PBE0@PBE gives monoclinic Ge5HfN8 (Pm) a calculated band gap E_g of 3.5 eV.

DFT (LDA) gives SnO (Pmn21) (-2% biaxial strain in the (010) plane) a softest optical mode frequency at q = 0 (negative if unstable) of 98.64 cm⁻¹.

DFT (PBE) gives CoPdSi (F-43m) a softest optical mode frequency at q = 0 (negative if unstable) of 233.0 cm⁻¹.

HSE03 predicts that rhombohedral PbTiO3 (R3m) has a calculated band gap E_g of 3.1 eV.

PBE+D4 gives CaF2 (P42/mnm) a total energy relative to the CaF₂-type structure of 67.73 meV/atom.

hybrid DFT (HSE06) gives a freestanding sheet of WSSe a calculated smallest direct gap of 2.237 eV.

DFT (PBEsol) gives cubic Nb6BiSb (Pm-3) (-1% biaxial strain in the (001) plane) (remark: doubtful) a density of states N(E) averaged over approximately E_F ± 0.2 eV of 0.441 states/eV per atom.

LDA (VWN) gives tetragonal Co3NiSi8 (I4/mmm) (+2.25% biaxial strain in the (001) plane) a density of states N(E) averaged over approximately E_F ± 0.4 eV of 0.275 states/eV per atom.

MACE-MPA-0 (machine-learned potential) predicts that cubic AuAg2In (Fm-3m) (at 3 GPa) has a cell volume per atom of 18 Å3/atom.

PBE+D4 gives orthorhombic Ga2AlSbAs2 (Imm2) a conduction-band effective mass of 0.04 m0.

DFT (PBEsol) predicts that trigonal In3GaN4 (P3m1) (+0.5% biaxial strain in the (0001) plane) has a lattice parameter a of 3.465 Å, a cell parameter along the c axis of 11.20 Å, a mass density of 6.703 g/cm^3, an average nearest-neighbor distance of 2.076 Å, a shortest bond length from Ga to its first coordination sphere of 1.930 Å and a maximum distance from Ga to its first-shell neighbors of 2.074 Å.

DFT (PBEsol) predicts that orthorhombic CuInSSe (Pmm2) (-1.5% uniaxial strain along [100]) has a cell volume per atom of 22 Å3/atom.

BLYP gives rhombohedral Al2Te3 (R3) (+4.5% shear strain between [1-100] and [0001]) a conduction-band effective mass of 0.16 m0.

SevenNet-0 (machine-learned potential) predicts that orthorhombic CrNbO4 (Cmcm) (remark: without LO-TO splitting) has a maximum zone-center phonon frequency (no LO-TO splitting) of 911 cm⁻¹.

DFT (PBEsol) gives monoclinic TaMo3S6Se2 (Pm) (remark: doubtful) a density of states N(E) averaged over approximately E_F ± 0.4 eV of 0.255 states/eV per atom.

HSE06@PBE gives monoclinic InGaAl2O6 (Cm) (-1% uniaxial strain along [100]) a calculated band gap E_g of 4.4 eV.